{"formula": "GeBi4Te7", "sg": "P-3m1", "case": "bromine substituting for tellurium (site 3 of 4), 1-in-21 replacement", "xc": "MACE-MPA-0 (machine-learned potential)", "remark": "doubtful: it includes the strain energy of another functional's geometry", "ΔE_sub [eV]": -0.59}
{"formula": "CuO", "sg": "P42/mmc", "case": "Ag substituting for Cu, 1 in 16", "xc": "BLYP", "remark": "doubtful: it includes the strain energy of another functional's geometry", "ΔE_sub [eV]": 1.02}
{"formula": "wurtzite-stannite MgCu2SiS4", "case": "palladium substituting for silicon, 1-in-4 replacement", "xc": "HSE06", "ΔE_sub [eV]": 3.71}
{"formula": "UO3", "sg": "P212121", "case": "Se substituting for O (site 1 of 3), 1 in 24", "xc": "GAM", "remark": "doubtful: it includes the strain energy of another functional's geometry", "ΔE_sub [eV]": 3.93}
{"formula": "A15 Cr3Ir", "case": "lead substituting for iridium, 1-in-8 replacement", "xc": "r²SCAN", "ΔE_sub [eV]": 2.90}
{"formula": "LaPtSi2", "sg": "C2/c", "case": "Ni substituting for Si (3-fold site), 1 in 16", "xc": "HSE06", "remark": "doubtful: it includes the strain energy of another functional's geometry", "ΔE_sub [eV]": 0.77}
{"formula": "Cu2CdGeSe2Te2", "sg": "Fmm2", "case": "bromine substituting for tellurium, 1-in-8 replacement", "xc": "HSE06", "remark": "doubtful: a missing or small moment may come from starting with too little spin, or none", "ΔE_sub [eV]": 0.32}
{"formula": "Ta6GaSb", "sg": "Pm-3", "case": "molybdenum substituting for tantalum, 1-in-24 replacement", "xc": "BEEF-vdW", "remark": "doubtful: it includes the strain energy of another functional's geometry", "ΔE_sub [eV]": -0.22}
{"formula": "InAl4BAs6", "sg": "P3m1", "case": "tin substituting for indium, 1-in-4 replacement", "xc": "r2SCAN+rVV10", "remark": "doubtful: it includes the strain energy of another functional's geometry", "ΔE_sub [eV]": 1.05}
{"formula": "Ni3In2Se2", "sg": "R-3m", "case": "iron substituting for nickel, 1-in-12 replacement", "xc": "GGA-PBEsol", "ΔE_sub [eV]": 0.55}
{"formula": "TaMo3S7Se", "sg": "P3m1", "case": "phosphorus substituting for sulfur (site 3 of 7), 1-in-28 replacement", "xc": "rVV10", "ΔE_sub [eV]": 2.13}
{"formula": "Cd2In3AlO8", "sg": "R-3m", "case": "Ge substituting for In, 1 in 6", "xc": "GGA-PBEsol", "ΔE_sub [eV]": 0.19}
{"formula": "W2Mo2STe7", "sg": "P3m1", "case": "Nb substituting for W (next to 6 Te), 1 in 6", "xc": "optPBE-vdW", "remark": "doubtful: it includes the strain energy of another functional's geometry", "ΔE_sub [eV]": -1.06}
{"formula": "Ag5ZnIn", "sg": "P4/mmm", "case": "silicon substituting for indium, 1-in-4 replacement", "xc": "r2SCAN+rVV10", "ΔE_sub [eV]": 1.06}
{"formula": "NaInSb", "sg": "P1", "case": "arsenic substituting for antimony (8-fold site), 1-in-12 replacement", "xc": "SevenNet-l3i5+D3(BJ) (machine-learned potential)", "remark": "doubtful", "ΔE_sub [eV]": -0.28}
{"formula": "HfPt2S3Se3", "case": "arsenic substituting for sulfur (site 2 of 3) in a sheet, 1-in-9 replacement", "xc": "r2SCAN+rVV10", "ΔE_sub [eV]": 0.69}
{"formula": "FeSi2", "sg": "P4/mmm", "case": "rhodium substituting for silicon, 1-in-16 replacement", "xc": "r²SCAN", "ΔE_sub [eV]": 0.23}
{"formula": "InGaSb2", "sg": "C222", "case": "Cd substituting for In, 1 in 8", "xc": "GGA-PBEsol", "ΔE_sub [eV]": 0.08}
{"formula": "Ga2Te5", "sg": "I4/m", "case": "Mo substituting for Ga, 1 in 8", "xc": "PET-OMat-S (machine-learned potential)", "ΔE_sub [eV]": 2.46}
{"formula": "CrGaAl2", "sg": "I4/mmm", "case": "antimony substituting for chromium, 1-in-8 replacement", "xc": "MACE-MPA-0 (machine-learned potential)", "ΔE_sub [eV]": 2.45}
{"formula": "zinc-blende GaSb", "sg": "F-43m", "case": "W substituting for Ga, 1 in 16", "xc": "r2SCAN+rVV10", "remark": "doubtful: a missing or small moment may come from starting with too little spin, or none", "ΔE_sub [eV]": 4.11}
{"formula": "Mg3Cd2HgS6", "sg": "Cm", "case": "Au substituting for Cd (site 2 of 2), 1 in 6", "xc": "HSE06", "remark": "doubtful: it includes the strain energy of another functional's geometry", "ΔE_sub [eV]": 2.85}
{"formula": "TaW3S4Se4", "sg": "Pm", "case": "niobium substituting for tungsten (site 3 of 3), 1-in-6 replacement", "xc": "optB88-vdW", "remark": "doubtful: it includes the strain energy of another functional's geometry", "ΔE_sub [eV]": -0.90}
{"formula": "La4O", "sg": "R-3m", "case": "nitrogen substituting for oxygen, 1-in-7 replacement", "xc": "GGA-PBEsol", "ΔE_sub [eV]": 3.11}
{"formula": "AuAl", "sg": "P-6m2", "case": "tin substituting for aluminum, 1-in-12 replacement", "xc": "PBEsol+D3(BJ)", "remark": "doubtful: it includes the strain energy of another functional's geometry", "ΔE_sub [eV]": 0.70}
{"formula": "gamma-InSe", "sg": "R3m", "case": "nickel substituting for indium (site 2 of 2), 1-in-14 replacement", "xc": "LDA", "remark": "doubtful: it includes the strain energy of another functional's geometry", "ΔE_sub [eV]": 2.22}
{"formula": "Sc8C3Se3O", "sg": "R-3m", "case": "phosphorus substituting for carbon, 1-in-6 replacement", "xc": "SCAN+rVV10", "remark": "doubtful: it includes the strain energy of another functional's geometry", "ΔE_sub [eV]": -0.78}
{"formula": "BaCdOSe", "sg": "P63mc", "case": "aluminum substituting for cadmium, 1-in-8 replacement", "xc": "SevenNet-l3i5+D3(BJ) (machine-learned potential)", "ΔE_sub [eV]": -1.60}
{"formula": "Mn2Co5Ni", "sg": "I4/mmm", "case": "vanadium substituting for manganese, 1-in-8 replacement", "xc": "GGA-PBEsol", "ΔE_sub [eV]": -0.82}
{"formula": "TiNb3S6", "sg": "P6322", "case": "phosphorus substituting for sulfur, 1-in-24 replacement", "xc": "PET-OMat-S (machine-learned potential)", "ΔE_sub [eV]": 1.06}
{"formula": "HfSTe", "sg": "P-3m1", "case": "iodine substituting for tellurium, 1-in-8 replacement", "xc": "HSE06+D3(BJ)", "ΔE_sub [eV]": -0.38}
{"formula": "ordered In0.75Al0.25As", "sg": "I-42m", "case": "sulfur substituting for arsenic, 1-in-16 replacement", "xc": "N12", "remark": "doubtful: it includes the strain energy of another functional's geometry", "ΔE_sub [eV]": 0.10}